Computed values

orthorhombic Zr$_{2}$GeN$_{4}$ (space group Fddd, No. 70)
functional: the learned potential PET-MAD, at its own relaxed structure and not DFT's
equilibrium volume predicted by a machine-learned interatomic potential: 12.42 Å³/atom
MLIP formation energy (MLIP-relaxed structures): -1.175 eV per atom
formation energy with respect to competing phases, with relaxations and energies from the same ML interatomic potential: 93 meV/atom

monoclinic HfTiSbSe$_{6}$ (space group P2$_{1}$/m, No. 11)
functional: r2SCAN+rVV10
formation energy from the elements: -0.99 eV per atom

ScHfMnCo3 (space group R3m), (11-20) surface
functional: r2SCAN+rVV10
surface energy σ: 2.59 J m⁻²

tetragonal MoAu$_{5}$P$_{4}$ (space group P4/mmm, No. 123)
functional: r2SCAN+rVV10
V/N: 17.3 Å³/atom